We ran HSE06 on r²SCAN geometries on an H atom (of a hydroxyl; nearest O at 1.000 and 1.55 Å; its O has Zn at 1.91 Å (which has 3 O), Zn at 1.96 Å (4 O)) at interstitial H (charge -1; as a hydroxyl; nearest metals Zn at 2.4 Å, Zn at 2.4 Å, Zn at 2.5 Å, In at 2.5 Å and In at 3.1 Å) in amorphous In-Zn oxide (In:Zn = 5:1) (remark: such values missed their lab check, which had only other elements; a learned potential made the glass; metals trap two of the electrons, and in HSE06 such forms are almost never as stable as charge +1; includes a lasting rearrangement of the glass) and found that its ²H QCC (C_Q) is 0.187 MHz and its electric-field-gradient (EFG) asymmetry η is 0.01. When a vanadium-on-nickel substitution in Ni$_2$Al$_3$ [P-3m1] (Δμ$_i$ ≤ 0 and vacancy E$_f$ ≥ 0 as the only bounds on the rich limits, no limits from other compounds) is calculated with optB86b-vdW on r²SCAN geometries (remark: not checked against measurements), the V impurity formation energy in the Ni-rich limit, referenced to bulk V is 2.91 eV and the V impurity formation energy in the Al-rich limit, referenced to bulk V is 1.36 eV. When initially adsorbate-free anatase TiO$_2$(001) with 10.9 O per nm² swapped for S (lateral cell area of 1.28 nm²) is calculated with RPBE//r²SCAN+rVV10 (remark: a rebuilt layer, which a real surface needn't reach; the starting surface has a lower form), the vacuum level offset between the modified and unmodified surfaces (modified minus unmodified), referenced to the bulk-like region of the slab is 1.30 eV. When missing oxygen atom in amorphous Ga-Zn oxide with an Ga-to-Zn atomic ratio of 1:5 (model 1 (150 atoms/cell)) is calculated with HSE06 (relaxed in HSE06) + transition-state theory with r²SCAN prefactors (remark: a learned potential made the glass; not checked against measurements), the log₁₀(D / cm² s⁻¹) at 100 °C for E$_F$ = E$_{CBM}$, including trapping at q = 0 is -20.8, the log₁₀(D / cm² s⁻¹) at 200 °C for E$_F$ = E$_{CBM}$, including trapping at q = 0 is -16.7, the log₁₀(D / cm² s⁻¹) at 300 °C for E$_F$ = E$_{CBM}$, including trapping at q = 0 is -14.1 and the log₁₀(D / cm² s⁻¹) at 400 °C for E$_F$ = E$_{CBM}$, including trapping at q = 0 is -12.2. When an O atom (bonded to 1 Ga and 3 Zn; 3.55 Å from the defect) at an O vacancy (charge +2; the missing O was bonded to 2 Ga and 2 Zn; nearest metals Zn at 2.1 Å, Ga at 2.5 Å, Zn at 2.5 Å, Ga at 3.3 Å and Ga at 3.3 Å) in non-crystalline In–Ga–Zn oxide with [In]:[Ga]:[Zn] = 1:3:6 is calculated with r²SCAN (remark: such values missed their lab check; a learned potential made the glass; includes a lasting rearrangement of the glass), the ¹⁷O quadrupole coupling constant (C_Q) is -3.00 MHz and the electric-field-gradient (EFG) asymmetry η is 0.50. When an O atom (bonded to 1 In and 2 Ga; 2.73 Å from the defect) at interstitial H (charge -1; as H on metal; nearest metals Ga at 1.6 Å, In at 2.1 Å, Ga at 2.8 Å, Ga at 2.8 Å and Ga at 2.8 Å) in non-crystalline In-Ga oxide of metal composition In:Ga = 1:2 is calculated with r²SCAN (remark: such values missed their lab check; a learned potential made the glass; usually not the lowest form at this charge), the ¹⁷O quadrupole coupling constant (C_Q) is 3.10 MHz and the electric-field-gradient (EFG) asymmetry η is 0.80. We ran r²SCAN on an O atom (bonded to 3 In; 3.41 Å from the defect) at an O vacancy holding one H (charge -1; as H on metal; the missing O was bonded to 3 In and 1 Zn; nearest metals In at 1.6 Å, In at 2.0 Å, Zn at 2.3 Å, In at 2.7 Å and In at 3.6 Å) in non-crystalline In-Zn oxide of metal composition In:Zn = 1:3 (remark: not checked against measurements; a learned potential made the glass; it may ionize in a larger cell; metals trap two of the electrons, and in HSE06 such forms are almost never as stable as charge +1; without the cell's charged background, about 0.2 eV higher per unit of positive charge; with the core hole its sign may differ) and found that its initial-state contribution to the O 1s binding energy shift from the average over O atoms in the defect-free film is -0.65 eV and its initial-state O 1s core-level binding energy shift relative to the same atom in the defect-free structure is -0.12 eV. We ran r²SCAN molecular dynamics on the recoil ejection of O from the surface of ruthenium (10-10) (clean starting surface, added oxygen coverage 6.5 nm⁻²) (outermost O atom with 3 O-Ru bonds to the surface, 6.101 eV recoil along the outward surface normal, 0.92 nm² cell, 0 K, single trajectory) and found that its surface-normal KE of O (t = 6.56 fs) is 4.53 eV, its surface-normal KE of O (t = 14.88 fs) is 2.36 eV, its surface-normal KE of O (t = 25.95 fs) is 1.26 eV, its surface-normal KE of O (t = 39.97 fs) is 0.65 eV and its surface-normal KE of O (t = 62.83 fs) is 0.31 eV. We ran HISS on the platinum–antimony complex (Pt$_{Si}$–Sb$_{Si}$) in silicon (Si) (overall spin moment 0 μB when the defect charge is +1, 1 μB when it is 0) (remark: such values missed their lab check) and found that its full width at half maximum of the emission band at 0 K for electron capture at charge +1 is 0.12 eV and its PL band width W(0 K) for hole capture by the 0 state is 0.13 eV. We ran r²SCAN+rVV10 on polar orthorhombic (Pca21) HfO2 with Al on 3.12% of the cation sites, Y on 3.12% of the cation sites and compensating vacancies on 1.56% of the O sites (stress-free, one quasi-random Hf30AlYO63 cell, single domain, axis 1 the long one and 3 along the polarization as counted from fluorite) (remark: not checked against measurements) and found that its piezoelectric modulus e$_{33}$ is -1.42 C m⁻², its piezoelectric modulus e$_{31}$ is -1.69 C m⁻², its piezoelectric modulus e$_{32}$ is -1.40 C m⁻², its piezoelectric modulus e$_{15}$ is -0.23 C m⁻² and its piezoelectric modulus e$_{24}$ is 0.66 C m⁻². We ran rev-vdW-DF2 on the surface reaction Ni(CH$_3$)Cl* + H* → NiCl* + CH$_4$* on the Al-terminated NiAl(100) surface and found that its TS Ni···C distance (bond cleavage) is 2.06 Å, its C-H bond length in the transition state (forming bond) is 1.57 Å, its ν$_{imag}$ of the transition state (magnitude, slab frozen) is 980 cm⁻¹, its Q$_{ads}$^TS (Bader, net) is -2.09 e and its ZPE correction to the forward barrier is 0.01 eV. When the recoil ejection of AlCl from the surface of aluminum (111) (clean starting surface, added chlorine coverage 14.5 nm⁻²) (kick along the outward normal to the group fragment of 1 Al and 1 Cl as a whole with ligands that it shared with its neighbours, which has 8 Al-Al and 1 Cl-Al bonds to the surface and whose Al lies 5.68 Å below the highest atom, 0.83 nm² cell at 0 K, one trajectory after a recoil of 11.31 eV) is calculated with r²SCAN molecular dynamics, the potential energy change at 377.68 fs is 6.23 eV, the potential energy change at 420.14 fs is 5.68 eV and the potential energy change at 470.41 fs is 5.65 eV. We ran r²SCAN+rVV10 on lithium-doped HfO$_2$ in the polar Pca2_1 phase, Li on 6.25% of cation sites with compensating V_O on 4.69% of O sites (zero stress, one Hf$_{30}$Li$_2$O$_{61}$ SQS supercell, coherent switching path through the t-phase) (remark: not checked against measurements; the tetragonal structure is distorted) and found that its activation barrier for ferroelectric switching is 24.5 meV per formula unit, its energy of the switched state referenced to the as-built state, dopants staying on the same sites is 7.3 meV per formula unit and its P$_s$ = ΔP/2 along the c axis is 40.1 μC cm⁻². We ran r²SCAN-D4/SMD//B3LYP-D4 on the reaction H$_2$O + Si(OH)$_3$(Si(SiH$_3$)$_3$) → Si(OH)$_4$ + SiH(SiH$_3$)$_3$ in aqueous solution (1 M in pure H2O, no dissociation, no explicit solvent waters) (remark: checked against only a few measurements) and found that its free energy of reaction ΔG$_r$ (T = 25 °C) is -108.2 kJ/mol. When a bilayer of GaSe-type Ga2SSe (Se-Ga-Ga-S from the bottom) on ZrS2 in AbC AccA stacking (sites lettered from the bottom, anions in capitals, strained to a common lattice) is calculated with optB86b-vdW (remark: not checked against measurements), the absolute VBM position (referenced to the vacuum above) is -6.224 eV and the conduction band minimum relative to the top vacuum level is -5.608 eV. We ran rev-vdW-DF2 on the reaction MoCp(CO)2(NO)* → MoCp(CO)2* + NO* on Mo(321) precovered with 10.8 H per nm² (simulation cell of 1.67 nm² in the surface plane) (remark: this method missed its lab check on clean surfaces' barriers; an adsorbed state may be short-lived; a lower path, on which other bonds change too, may exist) and found that its transition-state energy relative to the adsorbed reactant is 0.85 eV.